Calculated properties

RuAl(110) with 4.0 F per square nanometre adsorbed on its terrace, etch step *RuF2 + *F → RuF3(g) (the Ru is an adatom, and takes F from the terrace), 1.00 nm² supercell; r2SCAN+rVV10 (remark: r2SCAN+rVV10's magnetism here may be an artefact); Bader charge of the reacting Al atom at the transition state 1.95 e; Bader charge of the reacting F atom at the transition state -0.70 e
F/H-terminated AlN(10-10) (one F per surface Al, one H per surface N), etch step *NH + HI(g) → I (on 1 Al) + *NH-H (HI splitting its H-I bond), cell area 0.93 nm²; r2SCAN+rVV10 (remark: charges from the smooth valence density); Bader charge of the reacting Al atom at the transition state 2.42 e; Bader charge of the reacting N atom at the transition state -1.91 e; Bader charge of the reacting I atom at the transition state -0.52 e; Bader charge of the reacting H atom at the transition state 0.34 e